At the G0W0@r2SCAN level, MgZnSnO4 (space group P4122, tetragonal) (gap: G0W0) shows a calculated smallest direct gap from G₀W₀, neglecting the electron–hole interaction of 4.95 eV.

At the G0W0@r2SCAN level, Ca4Ta6O19 (space group I23, cubic) shows a calculated smallest direct gap from G₀W₀, neglecting the electron–hole interaction of 4.78 eV.

According to G0W0@r2SCAN, Na3NdBr6 (space group R-3, rhombohedral) (gap: G0W0) (remark: 4f levels left out) has a calculated smallest direct gap from G₀W₀, neglecting the electron–hole interaction of 7.43 eV.

At the G0W0@r2SCAN level, double perovskite Ba2InSbO6 shows a calculated smallest direct gap from G₀W₀, neglecting the electron–hole interaction of 3.22 eV.

At the G0W0@r2SCAN level, Te2O5 (space group P21, monoclinic) shows a calculated smallest direct gap from G₀W₀, neglecting the electron–hole interaction of 4.17 eV.

At the G0W0@r2SCAN level, Sc2(SO4)2(SeO4) (space group Pc, monoclinic) shows a calculated smallest direct gap from G₀W₀, neglecting the electron–hole interaction of 7.85 eV.

According to G0W0@r2SCAN, MgZrO3 (space group R-3, rhombohedral) (gap: G0W0) has a calculated smallest direct gap from G₀W₀, neglecting the electron–hole interaction of 7.02 eV.

At the G0W0@r2SCAN level, pyrite-type MgTe2 shows a calculated smallest direct gap from G₀W₀, neglecting the electron–hole interaction of 2.17 eV.

According to G0W0@r2SCAN, ZnCrO4 (space group Cmcm) has a calculated smallest direct gap from G₀W₀, neglecting the electron–hole interaction of 3.86 eV.

At the G0W0@r2SCAN level, Ba2Ta2O7 (space group Cmcm, orthorhombic) shows a calculated smallest direct gap from G₀W₀, neglecting the electron–hole interaction of 4.93 eV.

At the G0W0@r2SCAN level, PrLuO3 (space group Pnma, orthorhombic) (remark: 4f levels left out) shows a calculated smallest direct gap from G₀W₀, neglecting the electron–hole interaction of 6.88 eV.

According to G0W0@r2SCAN, ZnTa2O6 (space group Imm2, orthorhombic) has a calculated smallest direct gap from G₀W₀, neglecting the electron–hole interaction of 4.86 eV.

At the G0W0@r2SCAN level, orthorhombic ZnSnN2 (space group Pna21, orthorhombic) shows a calculated smallest direct gap from G₀W₀, neglecting the electron–hole interaction of 1.35 eV.

According to G0W0@r2SCAN, rocksalt PbPo has a calculated smallest direct gap from G₀W₀, neglecting the electron–hole interaction of 0.71 eV.

At the G0W0@r2SCAN level, Sr3N2 (space group Ia-3, cubic) shows a calculated smallest direct gap from G₀W₀, neglecting the electron–hole interaction of 1.23 eV.

According to G0W0@r2SCAN, Sr14Sn3As12 (space group R3) has a calculated smallest direct gap from G₀W₀, neglecting the electron–hole interaction of 1.74 eV.